At the r²SCAN level, an In atom (neighbours O at 2.12, 2.12, 2.15, 2.16 and 2.23 Å; nearest metal Zn at 3.19 Å; 3.91 Å from the defect) at an O vacancy with one H 3.8 Å away (charge 0; as H on metal; the missing O was bonded to 1 In and 2 Zn; the metals nearest to the vacant site are Zn at 1.8 Å, In at 1.9 Å, Zn at 2.1 Å, Zn at 2.5 Å and Zn at 3.2 Å) in low-density a-InGaZnO4 model with ρ = 5.24 g·cm⁻³ (remark: a learned potential made the glass; this form is never the stable one in HSE06) shows a net s spin on the atom (in its PAW sphere) of 0.002 electrons, a net p spin on the atom (in its PAW sphere) of 0.001 electrons and a net d spin on the atom (in its PAW sphere) of 0.001 electrons.
According to r²SCAN, an In atom (neighbours O at 2.11, 2.13, 2.25, 2.26, 2.27 and 2.50 Å; nearest metal Ga at 3.10 Å; 4.33 Å from the defect) at an O vacancy holding one H (charge 0; as H on metal; the missing O was bonded to 4 Ga; nearest metals Ga at 1.7 Å, Ga at 2.0 Å, Ga at 2.1 Å, Ga at 2.1 Å and Ga at 3.3 Å) in amorphous In-Ga oxide (In:Ga = 1:2) (remark: a learned potential made the glass; this form is never the stable one in HSE06) has a net s spin on the atom (in its PAW sphere) of 0.006 electrons, a net p spin on the atom (in its PAW sphere) of 0.003 electrons and a net d spin on the atom (in its PAW sphere) of 0.001 electrons.
According to r²SCAN, a Ga atom (neighbours O at 1.84, 1.85, 1.87 and 1.91 Å; nearest metal Ga at 3.09 Å; 3.48 Å from the defect) at an O vacancy with one H 4.3 Å away (charge 0; as H on metal; the missing O was bonded to 3 Ga; the metals nearest to the vacant site are Ga at 1.7 Å, Zn at 2.0 Å, In at 2.1 Å, Ga at 3.1 Å and Zn at 3.4 Å) in amorphous In-Ga-Zn oxide (In:Ga:Zn = 1:4:1) (remark: a learned potential made the glass; this form is never the stable one in HSE06) has a net s spin on the atom (in its PAW sphere) of 0.002 electrons, a net p spin on the atom (in its PAW sphere) of 0.002 electrons and a net d spin on the atom (in its PAW sphere) of 0.001 electrons.